Simulation summary

Compound  Space group  System  Functional  Remark  Result
LaLuO3  P3m1  +1.5% uniaxial strain along [11-20], other dimensions held  DFT-PBEsol  doubtful  hole mass (harmonic mean over directions) 1.153 m_e
Cs3AgGe4  Pmmn  -  DFT-r2SCAN  -  hole mass (harmonic mean over directions) 0.399 m_e
monoclinic Ga2Al4P5As  #8  +1% biaxial strain in the (001) plane  DFT-r2SCAN  -  hole mass (harmonic mean over directions) 0.312 m_e; energy relative to the unstrained cell 1.969 meV/atom; mean in-plane stress, positive in tension 1.566 GPa
tetragonal Li2UF8 (lithium uranium fluoride)  #139  -  MGGAC  -  hole mass (harmonic mean over directions) 3.083 m_e
orthorhombic Cd3Be2Te5 (cadmium beryllium telluride)  #44  -  GLLB-SC  -  hole mass (harmonic mean over directions) 0.290 m_e
orthorhombic SeOH2  #29  at 4.5 GPa  HSE06+D3  doubtful  hole mass (harmonic mean over directions) 1.401 m_e
MgZn6S6Se  R3m  at 1.5 GPa  DFT-PBEsol  -  hole mass (harmonic mean over directions) 0.418 m_e
Sc4SSeTe4  Cm  -  optB88-vdW  -  hole mass (harmonic mean over directions) 0.288 m_e
triclinic C10H24Cu2N4O8  #2  -  LDA+U  not the ground state; doubtful  hole mass (harmonic mean over directions) 2.772 m_e
monoclinic gallium tantalate  #12  -  OFR2  -  hole mass (harmonic mean over directions) 2.695 m_e
Cd3BeSeTe3  P3m1  -  DFT-PBEsol  -  hole mass (harmonic mean over directions) 0.220 m_e; shear modulus (Hill average) 16.25 GPa; Young's modulus (Hill average) 43.64 GPa; elastic constant C11 65.03 GPa; elastic constant C12 34.64 GPa
monoclinic C4H9N7  #11  -  r²SCAN+D3(BJ)  doubtful  hole mass (harmonic mean over directions) 7.578 m_e
monoclinic Rb6H4ClF  #12  -  DFT-HSE06  doubtful  hole mass (harmonic mean over directions) 2.779 m_e
orthorhombic MgZnS2 (magnesium zinc sulfide)  #26  -  PBEsol+D3(BJ)  -  hole mass (harmonic mean over directions) 0.550 m_e
rhombohedral PbIn2SnO6 (lead indium tin oxide)  #148  at 1.5 GPa  GLLB-SC  doubtful  hole mass (harmonic mean over directions) 1.575 m_e
rhombohedral Al6GaP4As3  #160  +0.8% biaxial strain in the (0001) plane  DFT-PBEsol  -  hole mass (harmonic mean over directions) 0.284 m_e; energy relative to the unstrained cell 1.447 meV/atom; mean in-plane stress, positive in tension 1.369 GPa